Simulation summary

According to DFT-PBEsol, ordered Cd0.25Zn0.75Se (#215) (remark: doubtful) has a mean electronic relative permittivity of 7.848 and a long-wavelength refractive index (mean over directions) of 2.801.

At the DFT-r2SCAN level, Ca2H3PO6 (P-62m) shows a mean electronic relative permittivity of 2.982 and a long-wavelength refractive index (mean over directions) of 1.727.